Calculated properties

Formula	Symmetry	System	Functional	Magnetic moment per atom [μ_B/atom]
AlCo2Ru	-	(110)-oriented film, about 8 Å thick, with Ga for the outermost Al	hybrid DFT (HSE06)	1.33
Ni2Fe2Mn(0001) surface	R-3m	12.0 Å film	r2SCAN+rVV10	2.27